{"compound": "AgCuF6", "space_group": "R-3, no. 148", "method": "DFT (PBEsol)", "bulk modulus B0 [GPa]": 25}
{"compound": "BaSr3AsBiO", "space_group": "I4mm, no. 107", "method": "SevenNet-l3i5 (machine-learned potential)", "bulk modulus B0 [GPa]": 36}
{"compound": "VMnZn", "space_group": "I4mm, no. 107", "method": "DFT (PBEsol)", "bulk modulus B0 [GPa]": 184}
{"compound": "Hf2ZrSe3Te3", "space_group": "P31m, no. 157", "method": "rVV10", "bulk modulus B0 [GPa]": 31}
{"compound": "Pb2GeS2Se", "space_group": "I4/mmm, no. 139", "method": "DFT (PBEsol)", "bulk modulus B0 [GPa]": 58}
{"compound": "Ba3GeS5", "space_group": "P-43m, no. 215", "method": "DFT (PBEsol)", "bulk modulus B0 [GPa]": 43}
{"compound": "Hg6SSe5", "space_group": "P3m1, no. 156", "method": "Stillinger-Weber (force field)", "bulk modulus B0 [GPa]": 54}
{"compound": "BaSrSbF", "space_group": "P4/nmm, no. 129", "method": "DFT (PBEsol)", "bulk modulus B0 [GPa]": 30}
{"compound": "V4ZnC2P", "space_group": "P-6m2, no. 187", "method": "PET-OMAD-S (machine-learned potential)", "bulk modulus B0 [GPa]": 178}
{"compound": "ordered InSbSe0.5S0.5Te2", "space_group": "P2/m, no. 10", "method": "HSE06+D3(BJ)", "bulk modulus B0 [GPa]": 45}
{"compound": "ordered AgGaSe0.5S0.5Te", "space_group": "C2, no. 5", "method": "DFT (PBEsol)", "bulk modulus B0 [GPa]": 40}
{"compound": "ordered In0.5Al0.5BP2", "space_group": "Pmm2, no. 25", "method": "DFT (LDA)", "bulk modulus B0 [GPa]": 113}